{"compound": "Ba₂CrS₄", "space_group": "Cmcm", "method": "r2SCAN", "formation energy [eV/atom]": -1.64}
{"compound": "tetragonal Na3PS4", "space_group": "P-421c", "method": "PBE", "formation energy [eV/atom]": -0.89}
{"compound": "ordered Cs₀.₆Na₀.₄Br", "space_group": "Cmmm", "method": "r2SCAN", "formation energy [eV/atom]": -1.88}
{"compound": "La₂NiO₄", "space_group": "Cmce", "method": "r2SCAN", "formation energy [eV/atom]": -2.97}
{"compound": "CuAu₃S₄", "space_group": "C2/m", "method": "r2SCAN+rVV10", "formation energy [eV/atom]": -0.10}
{"compound": "Ge₂AsTe", "space_group": "R-3m", "method": "r2SCAN+rVV10", "formation energy [eV/atom]": -0.03}
{"compound": "CrH2", "space_group": "Pnma", "method": "PBEsol", "formation energy [eV/atom]": -0.02}
{"compound": "BaFe₄O₇", "space_group": "P312", "method": "r2SCAN", "formation energy [eV/atom]": -1.97}
{"compound": "RbVF3", "space_group": "P63/mmc", "method": "r2SCAN+U", "formation energy [eV/atom]": -2.98}
{"compound": "Li₂IrO₄", "space_group": "P2/c", "method": "r2SCAN", "formation energy [eV/atom]": -1.35}
{"compound": "CaCo₄O₅", "space_group": "Pnnm", "method": "r2SCAN+U", "formation energy [eV/atom]": -1.59}
{"compound": "Li₂SiS₃", "space_group": "Pna2₁", "method": "r2SCAN", "formation energy [eV/atom]": -1.21}
{"compound": "Cs₂AgSbCl₆", "space_group": "P4/mmm", "method": "r2SCAN+rVV10", "formation energy [eV/atom]": -1.56}
{"compound": "CsNa₂Zn₃Sb₃", "space_group": "P-62m", "method": "HSEsol", "formation energy [eV/atom]": -0.34}
{"compound": "MgAgAs-type ErNiSb", "method": "r2SCAN", "formation energy [eV/atom]": -1.01}
{"compound": "BaCaSn", "space_group": "P-62m", "method": "r2SCAN", "formation energy [eV/atom]": -0.78}